Calculated properties

formula, symmetry, functional, remark, d32 (SHG) [pm/V], d31 (SHG) [pm/V], d11 (SHG) [pm/V], d13 (SHG) [pm/V], d12 (SHG) [pm/V], d33 (SHG) [pm/V]
monoclinic CdZnTeSe, "Cc, #9", r²SCAN, signs depend on the cell's orientation, 43.1, -42.9, -6.15, -3.79, 0.52, -0.16